{"formula": "PtAsF", "case": "sheet, +1.5% uniaxial strain in its plane, at right angles to a shortest lattice vector", "xc": "DFT-PBEsol", "lowest optical-branch frequency at the BZ center (negative for an imaginary mode) [1/cm]": 174.7}